Simulation summary

r²SCAN+rVV10 predicts that Mn_4 cluster on the bare buckled-dimer Si(100) surface in its p(2×2) cell (most favorable lying-down configuration) (remark: its magnetic state differs between methods; the flat form isn't level) has a shortest Mn-Mn bond length in the cluster of 2.67 angstrom, a shortest distance to a surface Si atom of 2.41 angstrom, a total Bader charge of the cluster of 2.15 e, a sum of the Hirshfeld spin moments of the cluster atoms of 0.3 μB and an adhesion energy relative to the free cluster frozen in its supported geometry (positive = bound) of 10.16 eV.